Simulation summary

r2SCAN gives an O atom (bonded to 2 In and 1 Zn; 2.16 Å from the defect) at interstitial H (charge +1; as a hydroxyl; nearest metals Ga at 2.4 Å, In at 2.7 Å, Zn at 2.9 Å, In at 2.9 Å and Zn at 3.2 Å) in a-InGaZnO4 (low density, 4.75 g/cc) (remark: not checked against measurements; a learned potential made the glass; without the cell's charged background, about 0.2 eV higher per unit of positive charge; with the core hole its sign may differ) an initial-state contribution to the O 1s binding energy shift from the average over O atoms in the defect-free film of -0.45 eV and an initial-state oxygen 1s core-electron binding energy minus that of the same atom without the defect of 0.52 eV.